With r2SCAN, we obtain for Fe6CoPd12 (R-3) an electric field gradient Vzz at Fe of -1.73 ×10²¹ V/m², an EFG asymmetry parameter η at the Fe site of 0.86, an electric field gradient Vzz at Co of 0.44 ×10²¹ V/m², an EFG asymmetry parameter η at the Co site of 0.00, a magnitude of the Co quadrupole coupling constant of 4.47 MHz and a highest pure quadrupole resonance frequency of cobalt of 0.957 MHz.

With r2SCAN+rVV10, we obtain for LiTlHg2Br6 (C2/c) an electric field gradient Vzz at Li of -0.061 ×10²¹ V/m², an EFG asymmetry parameter η at the Li site of 0.35, a magnitude of the Li quadrupole coupling constant of 0.059 MHz, a highest pure quadrupole resonance frequency of lithium of 0.030 MHz, an electric field gradient Vzz at Tl of -10.6 ×10²¹ V/m² and an EFG asymmetry parameter η at the Tl site of 0.32.

With r2SCAN, we obtain for Ti3CNS (P-3m1) an electric field gradient Vzz at S of 3.21 ×10²¹ V/m², an EFG asymmetry parameter η at the S site of 0.00, a magnitude of the S quadrupole coupling constant of 5.38 MHz and a highest pure quadrupole resonance frequency of sulfur of 2.69 MHz.

With r2SCAN+rVV10, we obtain for Y6GaTe5 (C2/m) an electric field gradient Vzz at Ga of -0.34 ×10²¹ V/m², an EFG asymmetry parameter η at the Ga site of 0.60, a magnitude of the Ga quadrupole coupling constant of 1.42 MHz and a highest pure quadrupole resonance frequency of gallium of 0.753 MHz.

Calculations on Hf4RuZn3 (P4/mmm) with r2SCAN yield an electric field gradient Vzz at Ru of -3.32 ×10²¹ V/m², an EFG asymmetry parameter η at the Ru site of 0.00, a magnitude of the Ru quadrupole coupling constant of 36.9 MHz and a highest pure quadrupole resonance frequency of ruthenium of 11.1 MHz.

With r2SCAN+rVV10, we obtain for CsCuHfTeSe2 (P21/m) an electric field gradient Vzz at Cs of -9.13 ×10²¹ V/m², an EFG asymmetry parameter η at the Cs site of 0.22, a magnitude of the Cs quadrupole coupling constant of 0.758 MHz, a highest pure quadrupole resonance frequency of cesium of 0.161 MHz, an electric field gradient Vzz at Cu of 2.21 ×10²¹ V/m² and an EFG asymmetry parameter η at the Cu site of 0.20.

Calculations on barium aluminosilicate (P21/c) with r2SCAN yield an electric field gradient Vzz at Ba of 8.72 ×10²¹ V/m², an EFG asymmetry parameter η at the Ba site of 0.33, a magnitude of the Ba quadrupole coupling constant of 49.8 MHz and a highest pure quadrupole resonance frequency of barium of 25.3 MHz.

Calculations on Ag3MnS4 (I-42m) with r2SCAN yield an electric field gradient Vzz at Mn of 0.84 ×10²¹ V/m², an EFG asymmetry parameter η at the Mn site of 0.00, a magnitude of the Mn quadrupole coupling constant of 6.72 MHz, a highest pure quadrupole resonance frequency of manganese of 2.02 MHz, an electric field gradient Vzz at S of 3.59 ×10²¹ V/m² and an EFG asymmetry parameter η at the S site of 0.20.

With r2SCAN, we obtain for SrNi6Sn6 (Immm) an electric field gradient Vzz at Sr of -2.51 ×10²¹ V/m², an EFG asymmetry parameter η at the Sr site of 0.14, a magnitude of the Sr quadrupole coupling constant of 18.5 MHz and a highest pure quadrupole resonance frequency of strontium of 3.07 MHz.

Calculations on Sc3Mn3Ge2Si (P-62m) with r2SCAN yield an electric field gradient Vzz at Sc of 0.69 ×10²¹ V/m², an EFG asymmetry parameter η at the Sc site of 0.12, a magnitude of the Sc quadrupole coupling constant of 3.66 MHz, a highest pure quadrupole resonance frequency of scandium of 0.783 MHz, an electric field gradient Vzz at Mn of 3.04 ×10²¹ V/m² and an EFG asymmetry parameter η at the Mn site of 0.38.

With r2SCAN, we obtain for Pd2TiIn (P63/mmc) an electric field gradient Vzz at Pd of -4.85 ×10²¹ V/m², an EFG asymmetry parameter η at the Pd site of 0.00, a magnitude of the Pd quadrupole coupling constant of 77.4 MHz, a highest pure quadrupole resonance frequency of palladium of 23.2 MHz, an electric field gradient Vzz at Ti of 9.27 ×10²¹ V/m² and an EFG asymmetry parameter η at the Ti site of 0.00.

Calculations on TaNi14Zn (P4/mmm) with r2SCAN yield an electric field gradient Vzz at Ta of -7.06 ×10²¹ V/m², an EFG asymmetry parameter η at the Ta site of 0.00, a magnitude of the Ta quadrupole coupling constant of 541 MHz, a highest pure quadrupole resonance frequency of tantalum of 116 MHz and an electric field gradient Vzz at Zn of 0.03 ×10²¹ V/m².

Calculations on Y3Mg3IrPtCu (P-6) with r2SCAN yield an electric field gradient Vzz at Y of 4.97 ×10²¹ V/m², an EFG asymmetry parameter η at the Y site of 0.61, an electric field gradient Vzz at Mg of -0.50 ×10²¹ V/m², an EFG asymmetry parameter η at the Mg site of 0.06, a magnitude of the Mg quadrupole coupling constant of 2.41 MHz and a highest pure quadrupole resonance frequency of magnesium of 0.721 MHz.

Calculations on CaZn11Ga (C2/m) with r2SCAN yield an electric field gradient Vzz at Ca of 0.55 ×10²¹ V/m², an EFG asymmetry parameter η at the Ca site of 0.36, a magnitude of the Ca quadrupole coupling constant of 0.542 MHz, a highest pure quadrupole resonance frequency of calcium of 0.115 MHz, an electric field gradient Vzz at Ga of -2.10 ×10²¹ V/m² and an EFG asymmetry parameter η at the Ga site of 0.43.

With r2SCAN+rVV10, we obtain for Rb3TlNp2Te6 (C2/m) an electric field gradient Vzz at Tl of -1.66 ×10²¹ V/m² and an EFG asymmetry parameter η at the Tl site of 0.59.

With r2SCAN, we obtain for Cu4Zn5Al (C2/m) an electric field gradient Vzz at Al of 3.76 ×10²¹ V/m², an EFG asymmetry parameter η at the Al site of 0.16, a magnitude of the Al quadrupole coupling constant of 13.3 MHz and a highest pure quadrupole resonance frequency of aluminum of 3.98 MHz.

Calculations on Ra2PaTiO6 (Fm-3m) with r2SCAN yield an electric field gradient Vzz at O of -0.62 ×10²¹ V/m², an EFG asymmetry parameter η at the O site of 0.13, a magnitude of the O quadrupole coupling constant of 0.386 MHz and a highest pure quadrupole resonance frequency of oxygen of 0.115 MHz.

With r2SCAN, we obtain for Mg2Ni3P (P63/mmc) an electric field gradient Vzz at Mg of -1.48 ×10²¹ V/m², an EFG asymmetry parameter η at the Mg site of 0.00, a magnitude of the Mg quadrupole coupling constant of 7.13 MHz, a highest pure quadrupole resonance frequency of magnesium of 2.14 MHz, an electric field gradient Vzz at Ni of 3.82 ×10²¹ V/m² and an EFG asymmetry parameter η at the Ni site of 0.64.

Calculations on CsAgIn2Br8 (P-3) with r2SCAN+rVV10 yield an electric field gradient Vzz at In of 0.39 ×10²¹ V/m², an EFG asymmetry parameter η at the In site of 0.00, a magnitude of the In quadrupole coupling constant of 7.23 MHz and a highest pure quadrupole resonance frequency of indium of 1.20 MHz.

Calculations on Ca2IrCu2 (C2/c) with r2SCAN yield an electric field gradient Vzz at Ca of -1.74 ×10²¹ V/m², an EFG asymmetry parameter η at the Ca site of 0.67, a magnitude of the Ca quadrupole coupling constant of 1.72 MHz, a highest pure quadrupole resonance frequency of calcium of 0.351 MHz, an electric field gradient Vzz at Cu of 6.06 ×10²¹ V/m² and an EFG asymmetry parameter η at the Cu site of 0.30.

With r2SCAN, we obtain for BaCa2RhIn (P4/mmm) an electric field gradient Vzz at In of -26.4 ×10²¹ V/m², an EFG asymmetry parameter η at the In site of 0.00, a magnitude of the In quadrupole coupling constant of 493 MHz and a highest pure quadrupole resonance frequency of indium of 82.1 MHz.

With r2SCAN, we obtain for ordered Ga0.5Al0.5As0.5P0.5 (R3m) an electric field gradient Vzz at P of -2.78 ×10²¹ V/m² and an EFG asymmetry parameter η at the P site of 0.00.

Calculations on Na2Cu(AsO4)(CO3) (P21/m) with r2SCAN yield an electric field gradient Vzz at Na of 1.14 ×10²¹ V/m², an EFG asymmetry parameter η at the Na site of 0.82, a magnitude of the Na quadrupole coupling constant of 2.86 MHz, a highest pure quadrupole resonance frequency of sodium of 1.58 MHz, an electric field gradient Vzz at Cu of 3.30 ×10²¹ V/m² and an EFG asymmetry parameter η at the Cu site of 0.60.

Calculations on Y4Ru7Ge6 (Im-3m) with r2SCAN yield an electric field gradient Vzz at Y of 10.4 ×10²¹ V/m², an EFG asymmetry parameter η at the Y site of 0.00, an electric field gradient Vzz at Ge of 3.80 ×10²¹ V/m², an EFG asymmetry parameter η at the Ge site of 0.00, a magnitude of the Ge quadrupole coupling constant of 18.0 MHz and a highest pure quadrupole resonance frequency of germanium of 3.00 MHz.